r²SCAN+rVV10 predicts that the reaction O-H* + SiMe3(NEt2) → O-SiMe3* + HNEt2 (SiMe3(NEt2) = (diethylamino)trimethylsilane) on amorphous SiO2 with 4.1 OH per nm² (1.45 nm² cell) (remark: not checked against measurements; one patch of a glass that a learned potential made; the reference surface relaxed to a lower form; the slab has a lower form) has a reaction energy to the adsorbed products, relative to the separated reactants of -1.57 eV, an energy of the separated products relative to the separated reactants of -1.03 eV and a desorption energy of the gaseous by-product of 0.55 eV.

ωB97M-V//r²SCAN+rVV10 predicts that the reaction [C6H13S]* + Hf(NMe2)4 → NMe2* + [C6H13S]Hf(NMe2)3 (Hf(NMe2)4 = tetrakis(dimethylamido)hafnium) at a full inhibitor layer of hexanethiol (bound by HexSH + OH* → C6H13S* + H2O; 4.2 per nm²) on a-HfO₂ with a surface OH coverage of 6.7 per nm² (1.19 nm² of surface per supercell) (remark: not checked against measurements; one patch of a glass that a learned potential made; the separated products may be too high) has an energy of the separated products relative to the separated reactants of 2.19 eV.

RPBE//rev-vdW-DF2 predicts that the reaction SiFI* → SiI* + F* on Si/Ti-terminated C54-TiSi2(131) (axes a < b < c) (remark: not checked against measurements; the surface itself rearranges) has a ΔE_rxn (species adsorbed separately) of 0.10 eV.

r²SCAN+rVV10//rev-vdW-DF2 predicts that the reaction CH2CC* → CHCC* + H* on W(110) (remark: not checked against measurements) has a ΔE_rxn (species adsorbed separately) of -0.48 eV.

RPBE//rev-vdW-DF2 gives the elementary step Ti(CH₃)* → Ti(CH₂)* + H* at the N/Ti-terminated (100) surface of TiN (remark: this method puts whole depositions too far uphill) a ΔE_rxn (species adsorbed separately) of 0.83 eV.

optB88-vdW//r²SCAN+rVV10 predicts that the reaction [S]* + Ru(EtCp)2 → EtCp* + [S]Ru(EtCp) (Ru(EtCp)2 = bis(ethylcyclopentadienyl)ruthenium) at a full inhibitor layer of benzenethiol (bound by PhSH → C6H5* + S* + ½ H2; 1.9 per nm²) on bare ruthenium(0001) (1.57 nm² of surface per supercell) (remark: not checked against measurements; the separated products may be too high) has an energy of the separated products relative to the separated reactants of 4.13 eV.

r²SCAN+rVV10//rev-vdW-DF2 gives the reaction Al(CH3CH(CH2)CH3)3I* → Al(CH3CH(CH2)CH3)2I* + CH3CH(CH2)CH3* on Al-terminated γ-TiAl(110) (remark: this method puts whole depositions too far uphill; the slab's lower magnetic state isn't used) a ΔE_rxn (species adsorbed separately) of -0.34 eV.

RPBE//rev-vdW-DF2 predicts that the reaction Al(CH3)2ClF* + TaF4* → Ta(CH3)F4* + Al(CH3)ClF* on Al-terminated Al3Ta(110) (remark: this method puts whole depositions too far uphill) has a ΔE_rxn (species adsorbed separately) of 0.29 eV.

optB88-vdW//rev-vdW-DF2 predicts that the reaction Ru(C2H4)Cl3* → RuCl3* + C2H4* on Al-terminated RuAl(100) (remark: this method puts whole depositions too far uphill; the program warned about an electronic state; a bond is so stretched that an adsorbate may be little more than its pieces) has a ΔE_rxn (species adsorbed separately) of 0.78 eV.

HSE06-D3(BJ)//r²SCAN+rVV10 gives the etch step (*Ge)2GeBr2 + HBr(g) → (*Ge)GeBr3 + *GeH (HBr breaking the Ge-Ge back bond; once the site has reacted with 1 Br2) on germanium (100) surface in the 2×1 reconstruction with one bromine atom at each end of every dimer (simulation box with 1.28 nm² in-plane area) (remark: not checked against measurements; includes the strain of a crowded layer; one ligand starts as a bridge to another atom; other bonds change too) an E(product) − E(separated reactants) of 1.56 eV.

r²SCAN+rVV10//rev-vdW-DF2 predicts that the ligand-elimination step Mo(CH₂CHCH₂)* + O* → Mo* + CH₂CH(CH₂)O* on Mo(110) (remark: this method puts whole depositions too far uphill) has a ΔE_rxn (species adsorbed separately) of 1.86 eV.

r²SCAN+rVV10//rev-vdW-DF2 gives the reaction Mo(NH2)Cp2* → MoCp2(NH)* + H* on Mo/N-terminated β-Mo2N(001) (remark: this method puts whole depositions too far uphill; the program warned about an electronic state) a ΔE_rxn (species adsorbed separately) of -0.07 eV.

RPBE//rev-vdW-DF2 gives the cleavage of one H atom from adsorbed CHNH₂ to form CHNH* and H* on the Sc/Si termination of ScSi(010) (axes chosen so that c < a < b) (remark: not checked against measurements) a ΔE_rxn (species adsorbed separately) of -0.63 eV.

r²SCAN+rVV10 predicts that the etch step *IrBr + *Br → IrBr2(g) (the Ir is an adatom, and takes Br from the terrace) on Ir(111) with 1.0 Br per nm² on its terrace (1.02 nm² cell) (remark: not checked against measurements) has an E_rxn to the adsorbed product state of 0.23 eV.

RPBE//rev-vdW-DF2 gives the elementary step SiHI₃* → SiI₃* + H* on the Si-terminated (210) surface of TiSi (cell with b < c < a) (remark: not checked against measurements; an adsorbate has partly split) a ΔE_rxn (species adsorbed separately) of -0.37 eV.

rev-vdW-DF2//r²SCAN+rVV10 gives the reaction Ru(tmm)(CO)3 → Ru(tmm)(CO)2* + CO (Ru(tmm)(CO)3 = tricarbonyl(trimethylenemethane)ruthenium) at a full inhibitor layer of HCOOH (bound by HCOOH + NH2* → CHO2* + NH3; 4.3 per nm²), less one molecule per cell, on amorphous Si₃N₄ surface with 4.3 NH₂ nm⁻² and 4.3 NH nm⁻² (1.16 nm² of surface per supercell) (remark: not checked against measurements; its edge-sharing tetrahedra may be unusually reactive; one patch of a glass that a learned potential made; the slab has a lower form) a reaction energy to the adsorbed products, relative to the separated reactants of 0.72 eV.